Simulation summary

Crystal & Symmetry & System & Method & Result \\
\hline
312 MAX phase Ti$_3$SnC$_2$ & - & (0001)-oriented surface & r²SCAN+rVV10 & E$_{surf}$ 2.07 J/m² \\
Ca7MgTi8Te8O48 & P312 & - & r²SCANh & calculated SOC-corrected band gap 4.02 eV; calculated density 4.56 g/cc; E$_{compound}$ − E$_{competing}$ phases 14 meV/atom \\
hexagonal Zr$_2$NTe & P6$_3$/mmc, no. 194 & - & r2SCAN & G 83 GPa; Young's modulus E 209 GPa \\
tetragonal Cu$_3$Au$_4$Al & I4/mmm, no. 139 & (114)-oriented surface & r2SCAN & WF 4.92 eV \\
monoclinic Ra$_4$Co$_3$O$_{10}$ & P2$_1$/c, no. 14 & - & r2SCAN & net magnetic moment μ 0.00 μB per atom \\
Ba2ZnAs2 & Ibam & - & derived from HSE06, and from the study of doping limits (r²SCAN, against HSE06's band edges) & Fermi energy range ΔE$_F$ between the two doping limits 1.28 eV \\
monoclinic Sc$_2$CoSi$_2$ & C2/m, no. 12 & (10$\bar{1}$)-oriented surface & the study of adsorption in HSE06 (starting from r²SCAN's structures) & DFT-HSE06 adsorption energy of atomic hydrogen -1.155 eV \\
rhombohedral CeCr(BO$_3$)$_2$ & R$\bar{3}$, no. 148 & - & r²SCAN+U & calculated energy gap 1.11 eV \\
Mg8Cd15SiS24 & P1 & - & r²SCANh & calculated energy gap 1.55 eV \\
trigonal Sc$_2$CoAgSn$_2$ & P3m1, no. 156 & (10$\bar{1}$2)-oriented surface & r²SCAN+rVV10 & E$_{surf}$ 1.29 J/m² \\
antiperovskite Ca$_3$SbN & - & - & r2SCAN & calculated density 3.74 g/cc; E$_{compound}$ − E$_{competing}$ phases -131 meV/atom; cohesive energy 4.02 eV per atom \\
orthorhombic Sr$_2$GaN & Cmcm, no. 63 & (001)-oriented surface & r2SCAN & WF 2.31 eV \\
verneite (Na$_2$Ca$_3$Al$_2$F$_{14}$) & - & - & r²SCAN+rVV10 & bulk elastic modulus 65 GPa \\
cristobalite-type boron phosphate & - & - & DD-r²SCANH & DD-r²SCANH E$_g$(min. direct) − E$_g$(fundamental) 0.25 eV \\
SrCaMgP2 & Cmc21 & - & the study of doping limits (r²SCAN, against HSE06's band edges) & n-type doping limit below the CBM -0.085 eV \\
orthorhombic AgMg$_2$GaS$_4$ & Pmn2$_1$, no. 31 & (120)-oriented surface & r²SCAN+rVV10 & E$_{surf}$ 0.65 J/m² \\
orthorhombic ZrTiN & Pmmn, no. 59 & boron interstitial defect (B$_{i}$) & r2SCAN & binding energy E$_b$ of one inserted B atom 1.10 eV; volume change on inserting one B atom 5.7 Å^3; net spin moment change of the simulation cell after inserting one boron atom 0.00 μB \\
tetragonal Ba$_2$HfO$_4$ & I4/mmm, no. 139 & - & r²SCAN+rVV10 & calculated energy gap 3.76 eV \\
monoclinic cadmium pyrovanadate (Cd$_2$V$_2$O$_7$) & C2/m, no. 12 & - & r2SCAN & calculated density 4.71 g/cc; E$_{compound}$ − E$_{competing}$ phases -41 meV/atom; cohesive energy 5.00 eV per atom \\
tetragonal LaPt$_2$Si$_2$ & I4/mmm, no. 139 & - & r2SCAN & bulk elastic modulus 137 GPa \\
triclinic K$_4$ZrO$_4$ & P$\bar{1}$, no. 2 & - & HSE06 & calculated E$_g$ (direct) 4.56 eV \\
orthorhombic Ca$_5$Sn$_2$As$_6$ & Pbam, no. 55 & - & HSE06 & calculated E$_g$ (direct) 0.89 eV; calculated SOC-corrected band gap 0.79 eV \\
Al2C & P63/mmc & - & r2SCAN & calculated density 2.78 g/cc; E$_{compound}$ − E$_{competing}$ phases 101 meV/atom; cohesive energy 5.00 eV per atom \\
BiMg2FeO6 & R3 & - & r²SCAN+rVV10 & net magnetic moment μ 0.00 μB per atom \\